Compound	Symmetry	Case	Theory	Remark	Result
rhombohedral intermetallic Sc4Zn3Al	R-3m	(11-20) face, d_slab = 9.4 Å	r2SCAN meta-GGA	-	calculated band gap 0.00 eV
trigonal intermetallic TaTi3Pt2Al6	P3m1	-	DFT (PBEsol)	-	net moment 0.03 μB/atom
orthorhombic ordered In0.5Al0.5As0.5Sb0.5	Pmmn	(100) face, d_slab = 12.5 Å	DFT-LDA	doubtful	density of states within about 0.2 eV of the Fermi level 0.346 states/eV per atom
orthorhombic Ga5NAs4	Imm2	-	DFT-LDA	-	density of states within about 0.4 eV of the Fermi level 0.033 states/eV per atom
tetragonal nickel indium phosphide Ni8In2P	P4/mmm	S replacing P (S_P), 1-in-4 replacement	r²SCAN+rVV10+SOC	-	density of states within about 0.4 eV of the Fermi level 0.740 states/eV per atom
cubic intermetallic MgZrPdCu	F-43m	neutral vacant Zr site (Va_Zr), 32-atom host supercell	HSE06 hybrid DFT	-	density of states within about 0.4 eV of the Fermi level 0.526 states/eV per atom
cubic Nb4InTe4Se4	F-43m	(001) face, d_slab = 11.0 Å	PET-MAD-S 1.6 (machine-learned potential)	-	surface energy 0.18 J/m2
monoclinic PtGeSb	P2_1/c	(010) face, d_slab = 6.4 Å	r2SCAN meta-GGA	-	electron affinity 4.46 eV
La5Pd2Al	Fmmm	In substituting for Al, 1 in 4	r2SCAN meta-GGA	-	substitution energy -0.61 eV
rhombohedral tantalum niobium vanadium nitride TaNb4VN6	R3	neutral vacant Nb site (Va_Nb) (site 2 of 2), 48-atom host supercell	BEEF-vdW	-	density of states within about 0.4 eV of the Fermi level 0.308 states/eV per atom
rhombohedral vanadium telluride V2Te3	R-3c	neutral vacant vanadium site (Va_V), 30-atom host supercell	r2SCAN meta-GGA	-	density of states within about 0.4 eV of the Fermi level 0.792 states/eV per atom; spin polarisation near the Fermi level 1.10 %; net spin moment of the cell 1.948 μB; largest spin moment on one atom 2.228 μB
orthorhombic intermetallic Y2Co2Ga	Cmmm	-	DFT (PBEsol)	-	bulk modulus 90 GPa
Cd3Hg2S3Se2	C2	(100) surface, 14.1 Å film	HSE06 hybrid DFT	-	calculated band gap 1.65 eV
orthorhombic NaAlF4 (sodium aluminum tetrafluoride)	Cmcm	(110) face, d_slab = 10.6 Å	HSE06 hybrid DFT	-	calculated band gap 8.33 eV
rhombohedral ordered ZrSe0.25S1.75	R3m	-	DFT (PBEsol)	-	volume 22.9 Å³/atom
rhombohedral tin bismuth telluride Sn3BiTe4	R-3m	neutral Sn self-interstitial (Sn_i), 32-atom host supercell	HISS	-	density of states within about 0.4 eV of the Fermi level 0.283 states/eV per atom
Ti3VC2Sb2	P3m1	-	DFT (PBEsol)	-	density of states within about 0.2 eV of the Fermi level 0.508 states/eV per atom; shear modulus (Hill average) 80.17 GPa; Young's modulus (Hill average) 205.5 GPa; elastic constant C11 250.4 GPa; elastic constant C12 136.7 GPa; elastic constant C13 93.10 GPa
orthorhombic magnesium mercury sulfide MgHg2S3	Cmc2_1	(100) face, d_slab = 12.3 Å	HSE06 hybrid DFT	-	surface energy 0.19 J/m2
HgZn4Te5	Imm2	(100) surface, 8.7 Å film	r²SCAN+rVV10	-	ionization energy 5.38 eV
orthorhombic ZnGeO3 (zinc metagermanate)	Pnma	(100) face, d_slab = 7.6 Å	MS-B86bl	-	electron affinity 4.67 eV
triclinic barium gallium tin phosphide Ba2GaSnP	P-1	neutral vacant Ba site (Va_Ba) (3-fold site), 30-atom host supercell	DFT (PBEsol)	doubtful	net spin moment of the cell 0.456 μB; largest spin moment on one atom 0.046 μB
ScCuOS	P4/nmm	(100) surface, 7.2 Å film	DFT-LDA	doubtful: the cells may differ in a second way, such as a distortion that only some of them made, so their differences needn't come from the stated change	ionization energy 4.42 eV
tetragonal intermetallic Zr2AuAg	P4mm	(110) face, d_slab = 9.8 Å	BEEF-vdW	doubtful: it includes the strain energy of another functional's geometry	surface energy 1.49 J/m2
tetragonal ordered Mg0.5Zn0.5Sc	P4mm	(110) face, d_slab = 8.9 Å	HSEsol	doubtful: it includes the strain energy of another functional's geometry	surface energy 1.14 J/m2
Zr2AuC	Cmcm	(001) surface, 7.0 Å film	HSE06 hybrid DFT	doubtful: it includes the strain energy of another functional's geometry	surface energy 1.74 J/m2
Cd2HgS3	P63mc	Sb substituting for Cd (site 2 of 2), 1 in 12	HSE06 hybrid DFT	-	calculated gap between filled and empty levels 0.000 eV
monoclinic CrP4 (chromium tetraphosphide)	C2/c	(001) face, d_slab = 10.6 Å	PET-OMat-S (machine-learned potential)	-	surface energy 0.74 J/m2
tetragonal CoB (cobalt monoboride)	I4_1/amd	(110) face, d_slab = 5.2 Å	DFT (PBEsol)	-	density of states within about 0.2 eV of the Fermi level 0.698 states/eV per atom
tetragonal Rb2HgGeSe4	I-4	-	r2SCAN meta-GGA	-	energy of formation -0.82 eV/atom
orthorhombic intermetallic Rh6SnPb	Cmmm	-	HSE06 hybrid DFT	-	longitudinal speed of sound in a polycrystal 4.941 km/s; transverse speed of sound in a polycrystal 2.344 km/s; elastic Debye temperature 316.6 K
monoclinic Cu2GeTe3 (copper germanium telluride)	Cm	Zn replacing Ge (Zn_Ge), 1-in-5 replacement	r2SCAN meta-GGA	-	substitution energy -0.92 eV
tetragonal intermetallic Ba3Mg2	P4/mmm	(101) face, d_slab = 8.4 Å	r2SCAN meta-GGA	-	mean distance to the nearest neighbour 3.666 Å; distance between the film's outermost nuclei 7.825 Å; shortest distance between two atoms 3.194 Å